Simulation summary

With ωB97M-V/SMD//B3LYP-D4, we obtain for Si(SiH₃)₃-H + H2O (aqueous Si–H cleavage, H₃PO₄-assisted, Si cluster model) (3 more waters included explicitly, 1 mol dm⁻³ etchant, proceeds directly with no adduct) (remark: this method missed its lab check) a Gibbs free energy of association of the separated reactants into the reactant complex at 25 °C of 26.7 kJ mol⁻¹, a Gibbs energy of activation Δ‡G from separated reactants (silicon–oxygen bond formation, silicon–hydrogen bond cleavage and 4 hydrogen transfers, T = 25 °C) of 148.3 kJ mol⁻¹ and a relative free energy of the product complex (PC) at 25 °C, with the sum of the isolated reactants set to zero of -11.3 kJ mol⁻¹.
With PBE0-D3(BJ)/SMD//B3LYP-D4, we obtain for the cleavage of the Si–Si bond in the Si cluster model Si(SiH₃)(OH)₂-SiH₃ by aqueous NH₂O⁻ (associative pathway, 3 additional explicit waters, etchant concentration 1 mol/L) (remark: this method missed its lab check) a Gibbs free energy of association of the separated reactants into the reactant complex at 25 °C of -29.5 kJ mol⁻¹, a Gibbs free energy change at 25 °C from the separated reactants to transition state 1 (Si-O bond-forming step) of 9.9 kJ mol⁻¹, a ΔG of the first intermediate (adduct) vs. separated reactants at 25 °C of -0.3 kJ mol⁻¹, a free energy of the second transition state (Si–Si bond breaking) with respect to the isolated reactants at 25 °C of 4.4 kJ mol⁻¹, a free energy of intermediate 2, with the bond cleaved and a new group on the centre, relative to the isolated reactants at 25 °C of -13.5 kJ mol⁻¹ and a ΔG(TS3, H transfer) vs. separated reactants at 25 °C of -11.5 kJ mol⁻¹.
Calculations on the aqueous cleavage of the Si-O bond of Si(CH2NH2)(OH)2-OSiH3 (a cluster model of a low-k film or a silane's monolayer) by water (helped by H3PO4) (associative pathway, 3 additional explicit waters, etchant concentration 1 mol/L) with PBE0-D3(BJ)/SMD//B3LYP-D4 (remark: this method missed its lab check) yield a Gibbs free energy of association of the separated reactants into the reactant complex at 25 °C of -59.4 kJ mol⁻¹, a Gibbs free energy change at 25 °C from the separated reactants to transition state 1 (Si-O bond-forming step) of -14.4 kJ mol⁻¹, a ΔG of the first intermediate (adduct) vs. separated reactants at 25 °C of -16.9 kJ mol⁻¹, a G(TS2) − G(separated reactants) for H transfer at 25 °C of -5.1 kJ mol⁻¹, a relative Gibbs energy of the adduct INT2 (25 °C, separated reactants as zero) of -7.2 kJ mol⁻¹ and a ΔG(isolated reactants → TS3) at 25 °C with Si-O bond breaking and H transfer in TS3 of -2.1 kJ mol⁻¹.
With PBE0-D3(BJ)/SMD//B3LYP-D4, we obtain for the aqueous cleavage of the Si-O bond of Si(CH3)-O at a corner of the cage Si4O6, whose other corners bear H (a cluster model of a low-k organosilicate) by acid hydrolysis with H3O⁺ (3 more waters included explicitly, 1 mol dm⁻³ etchant, proceeds directly with no adduct) (remark: this method missed its lab check; probably too high, as the hydronium must stay beside the bond) a Gibbs free energy of association of the separated reactants into the reactant complex at 25 °C of 28.2 kJ mol⁻¹, a Gibbs free energy of the transition state (Si–O formation, Si–O cleavage and 2 H transfers) relative to the separated reactants at 25 °C of 77.0 kJ mol⁻¹ and a relative free energy of the product complex (PC) at 25 °C, with the sum of the isolated reactants set to zero of -24.6 kJ mol⁻¹.
With LC-ωPBE-D3(BJ)/SMD//B3LYP-D4, we obtain for the aqueous cleavage of the Si-N bond of Si(NH2)F2-N(SiH3)2 (a cluster model of silicon nitride) by water (helped by H3PO4) (3 further explicit waters, etchant at 1 mol/L, associative path) (remark: this method missed its lab check) a Gibbs free energy of association of the separated reactants into the reactant complex at 25 °C of 37.3 kJ mol⁻¹, a ΔG of the first intermediate (adduct) vs. separated reactants at 25 °C of 7.3 kJ mol⁻¹, a relative Gibbs energy of the adduct INT2 (25 °C, separated reactants as zero) of -19.3 kJ mol⁻¹, a G(TS3, Si-O forming) − G(separated reactants) at 25 °C of -2.7 kJ mol⁻¹, a relative Gibbs energy of intermediate 3 (adduct, 25 °C, separated reactants = 0) of -33.3 kJ mol⁻¹ and a G_rel of TS4 (Si-O scission, H transfer, T = 25 °C, isolated reactants as zero) of -2.3 kJ mol⁻¹.
Calculations on the reaction in which aqueous peracetic acid oxidizes the germanium–hydrogen bond of the Ge(SiH₃)₃-H cluster model for SiGe (+3 explicit H2O, 1 M etchant, 1-step oxidation) with r²SCAN-D4/SMD//B3LYP-D4 (remark: this method missed its lab check) yield a Gibbs free energy of association of the separated reactants into the reactant complex at 25 °C of 26.6 kJ mol⁻¹, a relative free energy of the TS (Ge-H and O-O cleavage with Ge-O and H-O formation, separated reactants = 0, 25 °C) of 65.3 kJ mol⁻¹ and a relative free energy of the product complex (PC) at 25 °C, with the sum of the isolated reactants set to zero of -324.3 kJ mol⁻¹.
Calculations on neutral aqueous hydrolysis of GeF₃–SnH₃ (a cluster mimicking GeSn) at the Ge–Sn bond (associative reaction in pure water with 3 more waters included explicitly) with ωB97M-V/C-PCM//B3LYP-D4 (remark: this method missed its lab check) yield a Gibbs free energy of association of the separated reactants into the reactant complex at 25 °C of 40.5 kJ mol⁻¹, a ΔG of the first intermediate (adduct) vs. separated reactants at 25 °C of 35.0 kJ mol⁻¹, a G(TS2) − ΣG(isolated reactants) for Ge–Sn bond breaking with 2 H transfers at 25 °C of 167.8 kJ mol⁻¹, a free energy of intermediate 2, with the bond cleaved and a new group on the centre, relative to the isolated reactants at 25 °C of 168.9 kJ mol⁻¹, a ΔG(TS3, H transfer) vs. separated reactants at 25 °C of 175.6 kJ mol⁻¹ and a relative free energy of the product complex (PC) at 25 °C, with the sum of the isolated reactants set to zero of 44.8 kJ mol⁻¹.
With PBE0-D3(BJ)/SMD//B3LYP-D4, we obtain for the aqueous cleavage of the Sn-O bond of Sn(OH)3-OZn(OH)(H2O)2 (a cluster model of an oxide of In, Ga, Zn or Sn, such as IGZO or ITO) by OH⁻ (with 3 extra water molecules treated explicitly, 1 mol L⁻¹ etchant, via hydrolysis) (remark: this method missed its lab check; includes the metal's uptake of water; the metal may hold too few waters; forms with a further bridge, which can be much lower, were left out) a Gibbs free energy of association of the separated reactants into the reactant complex at 25 °C of -117.1 kJ mol⁻¹, a transition-state Gibbs energy with respect to the separated reactants (Sn–O scission, 25 °C) of -66.8 kJ mol⁻¹ and a relative free energy of the product complex (PC) at 25 °C, with the sum of the isolated reactants set to zero of -102.4 kJ mol⁻¹.
Calculations on the oxidation of the germanium model compound GeH₂F–GeH₃ at its Ge–Ge bond by the HO₂⁻ anion in water (stepwise oxidation mechanism, 3 additional explicit waters, etchant concentration 1 mol/L) with r²SCAN-D4/SMD//B3LYP-D4 (remark: this method missed its lab check) yield a Gibbs free energy of association of the separated reactants into the reactant complex at 25 °C of 20.6 kJ mol⁻¹, a ΔG(separated reactants → TS1) for Ge-O formation with 2 H transfers at 25 °C of 18.7 kJ mol⁻¹, a Gibbs free energy of the intermediate (adduct) relative to the separated reactants at 25 °C of -13.4 kJ mol⁻¹, a relative Gibbs energy of TS2 at 25 °C (forming Ge–O, breaking Ge–Ge and O–O, separated reactants = 0) of 27.2 kJ mol⁻¹ and a relative free energy of the product complex (PC) at 25 °C, with the sum of the isolated reactants set to zero of -370.7 kJ mol⁻¹.
With LC-ωPBE-D3(BJ)/SMD//B3LYP-D4, we obtain for the aqueous cleavage of the Si-O bond of SiH2(SiH3)-OH (a cluster model of silicon) by F⁻ (associative pathway, 3 additional explicit waters, etchant concentration 1 mol/L) (remark: this method missed its lab check) a Gibbs free energy of association of the separated reactants into the reactant complex at 25 °C of 22.1 kJ mol⁻¹, a Gibbs free energy of the intermediate (adduct) relative to the separated reactants at 25 °C of 37.8 kJ mol⁻¹ and a relative free energy of the product complex (PC) at 25 °C, with the sum of the isolated reactants set to zero of 39.0 kJ mol⁻¹.
With PBE0-D3(BJ)/SMD//B3LYP-D4, we obtain for Si–O bond cleavage in Si(OH)₃-OSiH₃ (SiO₂ cluster model) by HF₂⁻ and NH₄⁺ in aqueous solution (microsolvated by 3 additional H2O, c(preassociated etchant) = 1 mol/L, associative path) (remark: this method missed its lab check) a Gibbs free energy of association of the separated reactants into the reactant complex at 25 °C of 5.8 kJ mol⁻¹, a Gibbs free energy change at 25 °C from the separated reactants to transition state 1 (Si-F bond-forming step) of 51.9 kJ mol⁻¹, a ΔG of the first intermediate (adduct) vs. separated reactants at 25 °C of 34.3 kJ mol⁻¹, a relative Gibbs energy of the adduct INT2 (25 °C, separated reactants as zero) of 38.2 kJ mol⁻¹, a G_rel of the 3rd TS (Si-O bond-breaking step, T = 25 °C, zero at isolated reactants) of 47.1 kJ mol⁻¹ and a relative free energy of the product complex (PC) at 25 °C, with the sum of the isolated reactants set to zero of 5.5 kJ mol⁻¹.
With LC-ωPBE-D3(BJ)/SMD//B3LYP-D4, we obtain for the Si–O cleavage reaction of Si(OH)₂F-OH with HF₂⁻ (solvent: water) (associative pathway, 3 additional explicit waters, etchant concentration 1 mol/L) (remark: this method missed its lab check) a Gibbs free energy of association of the separated reactants into the reactant complex at 25 °C of 7.9 kJ mol⁻¹, a free energy of TS1 (Si–F formation with H transfer) relative to the isolated reactants at 25 °C of 36.0 kJ mol⁻¹, a ΔG of the first intermediate (adduct) vs. separated reactants at 25 °C of 9.6 kJ mol⁻¹, a relative Gibbs energy of TS2 (2 H transfers, 25 °C, separated reactants = 0) of 25.5 kJ mol⁻¹, a relative Gibbs energy of the adduct INT2 (25 °C, separated reactants as zero) of 24.1 kJ mol⁻¹ and a G_rel of the 3rd TS (Si-O bond-breaking step, T = 25 °C, zero at isolated reactants) of 34.3 kJ mol⁻¹.